First-principles data

PuAg2Rb2Se4 (space group C2/m)
functional: r2SCAN+rVV10
average Bader volume of Rb: 27.6 Å3
average Bader volume of Ag: 20.2 Å3
average Bader volume of Pu: 20.1 Å3
average Bader volume of Se: 33.4 Å3

Pu2Br5 (space group P21/m)
functional: r2SCAN+rVV10
average Bader volume of Pu: 22.2 Å3
average Bader volume of Br: 34.3 Å3

U2KCs2O7 (space group Cmcm)
functional: r2SCAN+U
average Bader volume of Cs: 34.0 Å3
average Bader volume of K: 18.3 Å3
average Bader volume of U: 14.8 Å3
average Bader volume of O: 15.5 Å3

Ba3Bi2O6 (space group I4/mmm)
functional: r2SCAN meta-GGA
average Bader volume of Ba: 25.5 Å3
average Bader volume of Bi: 18.9 Å3
average Bader volume of O: 16.4 Å3

AgCu5S4 (space group Pmmn)
functional: r2SCAN meta-GGA
average Bader volume of Ag: 19.6 Å3
average Bader volume of Cu: 13.7 Å3
average Bader volume of S: 21.9 Å3

C9H10Br2O (space group P-1)
functional: r2SCAN+rVV10
average Bader volume of C: 9.6 Å3
average Bader volume of H: 6.4 Å3
average Bader volume of O: 12.8 Å3
average Bader volume of Br: 36.0 Å3

C26H18Br2Cl2CuN4O6S2 (space group P-1)
functional: r2SCAN+rVV10
average Bader volume of Br: 35.1 Å3
average Bader volume of Cl: 30.2 Å3

RaH2Br4 (space group Fdd2)
functional: r2SCAN+rVV10
average Bader volume of Ra: 32.7 Å3
average Bader volume of H: 4.0 Å3
average Bader volume of Br: 37.8 Å3

ordered Zr0.5Ti0.5Au2 (space group P4/mmm)
functional: r2SCAN meta-GGA
average Bader volume of Zr: 13.2 Å3
average Bader volume of Ti: 10.4 Å3
average Bader volume of Au: 20.9 Å3

AlCu3Pt12 (space group P4/mmm)
functional: r2SCAN meta-GGA
average Bader volume of Pt: 16.5 Å3
average Bader volume of Cu: 9.9 Å3
average Bader volume of Al: 4.8 Å3

CrAlTe4 (space group P2/m)
functional: r2SCAN+rVV10
average Bader volume of Al: 7.7 Å3
average Bader volume of Cr: 11.9 Å3
average Bader volume of Te: 35.8 Å3

Ti4CuZnC2 (space group P-6m2)
functional: r2SCAN meta-GGA
average Bader volume of Ti: 9.9 Å3
average Bader volume of Cu: 19.7 Å3
average Bader volume of Zn: 21.4 Å3
average Bader volume of C: 12.8 Å3